transition-state theory on rev-vdW-DF2//r²SCAN+rVV10 gives the reaction MoCl5 → MoCl4* + Cl* at a full inhibitor layer of butyl(dimethylamino)dimethylsilane (bound by SiMe2(nBu)(NMe2) → SiC8H20N* + ½ H2; 2.0 per nm²), less one molecule per cell, on clean W(110) surface (in-plane cell area 1.48 nm², pressure of the gas 10 Pa) (remark: not checked against measurements; from a constrained structure, not a true saddle; other bonds change too; with estimated vibrations) a log10 kr (reverse reaction, kr in s⁻¹) at 400 °C of 8.4.